Calculated properties

* diamond cubic Si in Fd-3m, vacancy of Si next to a vacancy of Si, charge +1, spin 1/2, about C2h symmetry, nucleus: Si with 4 Si at 2.35 to 2.37 Å, 3.8 Å from the atom with the most spin, mean of 2 alike: PBEsol on HSE06 geometries (remark: the ground state is unsure; not the lowest state that a search found) atomic spin population (Voronoi partitioning) 0.024 electrons